DFT (r2SCAN) run on ordered Cd₀.₅Hg₀.₅Se (space group P4/mmm, tetragonal), at 0.5 GPa finished: average DOS within approximately ±0.4 eV of the Fermi level = 0.378 states/eV per atom